DFT results

Within PBEsol+DMFT at 600 K, paramagnetic, TiAlFeO$_{5}$ (C2/m, monoclinic) (double counting: following, bands: pbesol, kelvin: 600) is found to have a gap of the paramagnet by DMFT of 1.4 eV, a paramagnet's largest lasting local moment along one axis by DMFT of 4.68 μB and a largest instantaneous local moment along one axis by DMFT of 4.71 μB.